DFT results

TaNb₄N₅ (P6̄m2), +1.2% equibiaxial strain in (112̄0)
functional: PBEsol
average DOS within approximately ±0.2 eV of the Fermi level: 0.091 states/eV per atom
elastic strain energy: 6.786 meV/atom
average in-plane normal stress (+ tensile, − compressive): 8.807 GPa

CrSi2-type WAl2 (P6222)
functional: revTPSS
average DOS within approximately ±0.2 eV of the Fermi level: 0.730 states/eV per atom